First-principles data

orthorhombic Pr₂Ni₂I in Cmcm, No. 63 / r2SCAN+rVV10 / zz component of the Ni electric-field-gradient tensor in its principal axis system 2.00 ×10²¹ V/m² / Ni quadrupolar asymmetry parameter ηQ 0.26 / magnitude of the Ni quadrupole coupling constant 7.85 MHz / highest zero-field quadrupole resonance frequency of the Ni nuclei 3.97 MHz / zz component of the I electric-field-gradient tensor in its principal axis system 12.8 ×10²¹ V/m² / I quadrupolar asymmetry parameter ηQ 0.09
Ra2YOsO6 in Fm-3m / r2SCAN / zz component of the Ra electric-field-gradient tensor in its principal axis system 0.49 ×10²¹ V/m² / Ra quadrupolar asymmetry parameter ηQ 0.00 / zz component of the Y electric-field-gradient tensor in its principal axis system -0.27 ×10²¹ V/m² / Y quadrupolar asymmetry parameter ηQ 0.00 / zz component of the Os electric-field-gradient tensor in its principal axis system 0.00 ×10²¹ V/m² / zz component of the O electric-field-gradient tensor in its principal axis system 5.68 ×10²¹ V/m²